Computed values

At the HISS level, Ru3ZrSi2 in P6/mmm shows a density of states within about 0.2 eV of the Fermi level of 0.430 states/eV per atom.
At the vdW-DF3-opt2 level, Cu2Au2ZrScMg2 in P-4m2 (lattice parameters set to Mg2ScZrAu2Ag2 values) shows a density of states within about 0.2 eV of the Fermi level of 0.649 states/eV per atom.
At the DFT-r2SCAN level, Cu5Pt in P-62m shows a density of states within about 0.2 eV of the Fermi level of 0.341 states/eV per atom, a Drude plasma energy (mean over directions) of 6.868 eV, a Drude plasma energy (in the basal plane) of 7.060 eV, a Drude plasma energy (along c) of 6.466 eV, a resistivity times mean free path, ρλ (mean over directions) of 8.435 10⁻¹⁶ Ω m² and a resistivity times mean free path, ρλ (in the basal plane) of 7.982 10⁻¹⁶ Ω m².
At the DFT-PBEsol level, PtRu in R-3m shows a density of states within about 0.2 eV of the Fermi level of 1.371 states/eV per atom, a mean Fermi velocity of 4.429 10⁵ m/s, a Drude plasma energy (mean over directions) of 8.227 eV, a Drude plasma energy (in the basal plane) of 8.158 eV, a Drude plasma energy (along c) of 8.365 eV and a resistivity times mean free path, ρλ (mean over directions) of 4.093 10⁻¹⁶ Ω m².